h-BN, C_{B} defect, at the measured lattice, charge 0, spin 1/2, about C3v symmetry, nucleus: B with 3 N at 1.44 Å, 4.34 Å from the atom with the most spin, mean of 3 alike by HSE06 hybrid DFT (remark: in a test radical the isotropic part was over 25% off the all-electron value) → smallest-magnitude ¹¹B A-tensor principal component 0.17 MHz, boron-11 HFC principal value (second largest in magnitude) 0.56 MHz, boron-11 HFC principal value (largest in magnitude) -0.80 MHz, core-polarization correction to the ¹¹B Fermi-contact hyperfine coupling -0.62 MHz
low quartz (SiO2), Sn_{Si}–B_{Si}, charge 0, spin 1/2, about C1 symmetry, nucleus: B with 4 O at 1.40 to 1.50 Å, part of the defect, 1.5 Å from the atom with the most spin by HSE06 hybrid DFT (remark: in a test radical the isotropic part was over 25% off the all-electron value) → smallest-magnitude ¹¹B A-tensor principal component -15.9 MHz, boron-11 HFC principal value (second largest in magnitude) -17.3 MHz, boron-11 HFC principal value (largest in magnitude) -24.4 MHz, core-polarization correction to the ¹¹B Fermi-contact hyperfine coupling 1.53 MHz